Computed values

When Ba₃SrO₄ [Cmmm] is calculated with LDA, the average volume per atom is 19.1 Å³ per atom. When La₈Sb₃As₂S₃ [C2/m] is calculated with optB88-vdW, the density of states N(E) averaged over approximately EF ± 0.4 eV is 0.399 states/eV per atom. When HfAlS₂ [R3̄m] (on the lattice of HfInS2) is calculated with MACE-MPA-0 (machine-learned potential) (remark: doubtful: a control may not isolate what it is meant to, or may not be quite as described), the elastic stiffness c44 is 1.81 GPa. When K₂MgI₄ [Cmmm] is calculated with PBEsol, the directional harmonic mean hole mass ⟨1/mh*⟩⁻¹ is 0.878 mₑ, the Voigt–Reuss–Hill shear modulus is 6.11 GPa, the Young's modulus (Voigt–Reuss–Hill average) is 15.38 GPa, the Poisson's ratio (Voigt–Reuss–Hill average) is 0.258 and the vL (polycrystal) is 2.413 km/s. When Cr₃Co [Pm3̄n] is calculated with PET-OMat-S (machine-learned potential), the vL (polycrystal) is 6.763 km/s, the S-wave velocity of the polycrystalline material is 3.640 km/s and the Debye temperature from elastic constants is 540.1 K. We ran SevenNet-0 (machine-learned potential) on Ti₃Ru₅Al₂ [P4/mmm] and found that its bulk modulus B is 214 GPa. We ran PET-MAD-S 1.6 (machine-learned potential) on NbAuGa [P63/mmc] and found that its wavenumber of the lowest-lying optical phonon at the Brillouin zone centre (negative if imaginary) is 17.44 cm^-1. We ran r²SCAN on Sc₃S₂ [R3̄m] (-3% biaxial strain in the (10-10) plane) and found that its unit-cell parameter a is 3.630 Å, its lattice constant c is 25.57 Å, its crystallographic density Dx is 3.493 g cm⁻³, its mean nearest-neighbor separation is 2.552 Å, its shortest Sc–X distance (X in the first shell) is 2.549 Å and its distance from Sc to its farthest first-shell neighbor is 2.580 Å. When Rb₂TiF₅ [P4/mmm] is calculated with r²SCAN, the magnetization M is 0.12 Bohr magnetons per atom. When BaSn₃S₄ [Cmmm] is calculated with r²SCAN, the bulk modulus B is 54 GPa. We ran PBEsol on Sc2RuFeO6 [P4/mmm] and found that its magnetization M is 0.32 Bohr magnetons per atom. We ran PBEsol on Pb2SnCdTe4 [R3m] (R3m order with 20% unlike pairs) and found that its energy relative to the R3̄m ordering is 1.644 meV atom⁻¹.